First-principles data

Formula & Space group & Case & Theory & Remark & Result \\
\hline
unsupported (101) nanosheet comprising 5 cationic layers of t-Hf0.5Zr0.5O2 (P42/nmc) & - & 1×2 periodicity, adsorbate-free, plane-by-plane Hf/Zr alternation, hkl relative to a 3.6 × 3.6 × 5.2 Å cell & r²SCAN on r²SCAN+rVV10 geometries & not checked against measurements & surface formation energy (mean of both faces) 1.25 J m⁻²; energy difference E − Em (m: bulk monoclinic P21/c phase) 465.3 meV per cation; parent-crystal ΔE vs. bulk monoclinic (P21/c) 114.1 meV per cation; unsigned vacuum potential jump ΔV_vac between opposite faces 0.04 eV \\
Ag2 As2 Ba1 & I4/mmm, tetragonal & r²SCAN geometry & r²SCAN + spin-orbit coupling & - & ρλ along the a axis at constant λ 51.1 ×10⁻¹⁶ Ω m²; ρ₀λ product along c (constant mean free path approximation) 26.9 ×10⁻¹⁶ Ω m²; ρλ product (constant mean free path, from the direction-averaged conductivity) 39.3 ×10⁻¹⁶ Ω m² \\
amorphous SiO2 surface with 4.1 OH groups per nm² & - & band of the bend of OH bonded to Si (mixed with the Si-O stretch of OH bonded to Si; 3 modes per cell) at the reacting site after the step O-H* + O-HfCl3* → (O)2HfCl2* + HCl (earlier: HfCl4 binds at O-H and loses Cl as HCl), 1.5 nm² surface cell & rev-vdW-DF2 & such values missed their lab check in r2SCAN+rVV10; one small patch, and a learned potential made the glass; the product may have lower forms; less sure, as it couples to atoms that were held & intensity-weighted harmonic frequency ΣI_iω_i/ΣI_i 866 cm-1 \\
Ru(0001), with a quarter layer of O in hcp hollows (2×2) & - & Br atom (bonded to Hf, and to Ru of the surface) of intact adsorbed HfBr4, coverage 0.99 per nm² & PBEsol ΔSCF on r²SCAN+rVV10 geometries & its lab check passed, but had no case like this; partly dissociated, with a bond stretched by over 18%; a bond of the surface opens & Fermi-referenced Br 3d5/2 XPS binding energy calibrated to a single measured peak 69.07 eV \\